DFT results

Crystal; Symmetry; Method; Lightness (L*); Color coordinate a*; CIELAB b*; C*ab
ScPtZnIn; F-43m, cubic; r²SCAN; 76; 1; 8; 8
VGa3; I4/mmm, tetragonal; r²SCAN; 79; -2; -1; 2